Calculated properties

Crystal; Symmetry; Theory; Calculated band-gap energy [eV]
BiIrTi; F-43m; AM05; 0.6